## Ni₃AgSi₆ in #166
DFT-r2SCAN results
plasma frequency: 5.10 eV
Fermi velocity vF (rms): 9.32 ×10⁵ m/s
product of electrical resistivity ρ and carrier mean free path λ: 17.9 ×10⁻¹⁶ Ω m²
plasma frequency along the direction where it is lowest: 2.56 eV
ħω_p (max): 5.97 eV
ρλ along the most favorable axis: 13.1 ×10⁻¹⁶ Ω m²